Computed values

crystal; space group; functional; long-wavelength refractive index; high-frequency dielectric constant; index of refraction at 589 nm; static electronic birefringence; Δn at 589 nm; Abbe number
C8H20ClLiO8; C2/c; r2SCAN+rVV10 shifted to the HSE06 gap; 1.53; 2.35; 1.54; 0.018; 0.018; 78
C18H10Cl8CuF4N2S2; P-1, No. 2; r2SCAN+rVV10 shifted to the HSE06 gap; 1.77; 3.13; 1.81; 0.147; 0.159; 27